Simulation summary

Crystal  Space group  Functional  Remark  Speed of sound (shear waves, polycrystal) [km/s]  Debye temperature from elastic constants [K]
SeO2 (selenium dioxide)  Fm-3m  BEEF-vdW  -  2.964  444.2
Ag2Zn2AlGaS6  P1  r²SCAN  -  2.478  301.2
Eu2Zn2GeSn  P-6m2  HSE12s  doubtful: it relaxed to a cell whose proportions differ from the given one's by over 8%  2.267  250.3
MoCoSi  P4/nmm  HSE  -  4.245  608.6
Cs2YBiS4  P2/m  GGA-PBEsol  -  2.241  241.8
Ba2Ir3Pt  C2/c  PET-OMat-S (machine-learned potential)  -  1.807  218.0
SnPtS4  P2/c  PET-OMat-S (machine-learned potential)  -  2.256  262.3
Fe2CoPt2Ni  P4mm  GGA-PBEsol  -  2.834  406.0